Computed values

formula  space group  case  method  remark  result
Zn2SnGeN4  Pmn21  -  DFT-r2SCAN  -  calculated bandgap energy 1.0 eV
tetragonal Ge1 O4 Ra2(100) surface  I4/mmm, No. 139  10.1 Å slab  r²SCAN+D3(BJ)  -  electron affinity χ 1.8 eV
elpasolite K2NaCrF6  -  -  r²SCAN+rVV10  -  magnetic moment 0.3 μ_B/atom
tetragonal Fe1 Pd1 Si2 Y1  I-4m2, No. 119  V_Fe^{0} center, 25-atom supercell  DFT-HSE06  -  near-Fermi-level density of states (DOS, window half-width ≈ 0.4 eV) 0.285 states/eV per atom
IrNi2  I4/mmm  Pt substituting for Ni, 1 in 18  optPBE-vdW  -  substitutional energy 0.0 eV
monoclinic As1 In2 Sb1(100) surface  C2/m, No. 12  13.5 Å slab  r²SCAN+SOC  doubtful: it includes the strain energy of another functional's geometry  E_surf 0.6 J m-2
tetragonal Co1 Pd3  P4/mmm, No. 123  -  EAM (force field)  -  volume per atom 14 Å³/atom
monoclinic Mo2 Nb3 W1(010) surface  Cm, No. 8  9.6 Å slab  DFT-PBEsol  -  calculated bandgap energy 0.0 eV
rhombohedral Al1 Fe3 Ga1(10-11) surface  R-3m, No. 166  12.5 Å slab  DFT-PBEsol  -  near-Fermi-level density of states (DOS, window half-width ≈ 0.2 eV) 0.751 states/eV per atom; electron spin polarization in an energy window around EF -32.86 %; maximum spin magnetic moment on a single atom 2.185 μB
Ir7Al  Fm-3m  neutral Ir vacancy (next to 12 Ir), 32-atom cell  optB88-vdW  -  near-Fermi-level density of states (DOS, window half-width ≈ 0.4 eV) 0.784 states/eV per atom
CaLa4Te5  I4/mmm  -  DFT-PBEsol  -  second-order elastic constant C33 141.3 GPa; second-order elastic constant C44 10.60 GPa; Poisson's ratio νH in the Hill approximation 0.304; longitudinal sound velocity vl (polycrystalline) 3.803 km/s; transverse sound velocity vt of the polycrystalline aggregate 2.016 km/s; ΘD (elastic) 210.6 K
BaGaBi  P3m1  -  MN15  -  calculated bandgap energy 1.5 eV
tetragonal Br2 Cl4 Cs2 Sn1  I4/mmm, No. 139  -  rVV10  doubtful: the result may have an error that comes from the set-up or the analysis  calculated widest gap in the density of states around EF 2.131 eV
tetragonal Ga2 Y3 Zn1(110) surface  P4/mmm, No. 123  5.0 Å slab  DFT-HSE06  -  electron work function 3.2 eV
RbTi5Se8  C2/m  neutral Se vacancy (site 3 of 4), 28-atom cell, from the pure elements  DFT-PBEsol  doubtful: it relaxed to a cell whose proportions differ from the given one's by over 8%  E_form 3.5 eV
monoclinic Au5 Ca4 Si3  Cm, No. 8  C_i^{0} center, 36-atom simulation cell, with respect to the elemental phases  DFT-PBEsol  -  E_form 1.8 eV